Q: What does DFT-PBEsol give for rutile TiO₂ with 3 Ti replaced by Zr in a supercell of 8 formula units (single SQS, zero stress, space group Cm, ideal rutile axes with a ≤ b) (remark: not checked against measurements; the cell is polar, so this may be a frozen ferroelectric's response; undoped rutile TiO2 comes out much too soft; includes local shifts around the defects)?
A: The P_ion (formal charges) is 14.4 μC/cm2.

Task: estimate the HSE06 on r²SCAN geometries result for an In atom (bonded to 5 O; 2.39 Å from the defect) at an O vacancy (charge 0; the missing O was bonded to 2 In and 2 Ga; nearest metals Ga at 1.7 Å, In at 1.8 Å, In at 2.4 Å, Ga at 2.5 Å and In at 3.3 Å) in reduced-density amorphous InGaZnO₄ (ρ = 5.53 g cm⁻³) (remark: such values missed their lab check, which had only other elements; a learned potential made the glass).
Answer: ¹¹⁵In NMR quadrupolar coupling parameter C_Q 320 MHz

Task: estimate the RPBE//rev-vdW-DF2 result for the reaction H2* → 2 H* on Mo(110) precovered with 2.3 PhEt per nm² (1.75 nm² cell, PhEt: ethylbenzene) (remark: the clean surface's cell may differ in width).
Answer: transition-state energy relative to that on the clean surface, both referenced to the gas phase -0.05 eV

Task: estimate the DFT-HSE06 result for substitutional Re on the Se site in freestanding 2H-WSe₂ monolayer (remark: a hybrid suits the metal reservoir poorly; a lower bound, as the guest's own compounds aren't counted; not checked against measurements).
Answer: W-rich formation energy for charge state q = 0, with rhenium supplied from its hcp metal 4.76 eV and Se-rich formation energy for charge state q = 0, with rhenium supplied from its hcp metal 5.74 eV